First-principles data

crystal  system  theory  remark  forward activation barrier from the adsorbed reactant [eV]
reaction RuCp2* → Ru(Cp)* + (Cp)* on Ru(0001) precovered with 7.5 H per nm²  1.59 nm² of surface per periodic cell  RPBE//rev-vdW-DF2  DFT didn't follow the whole path; the reactant is unbound in this method, so this means little  1.67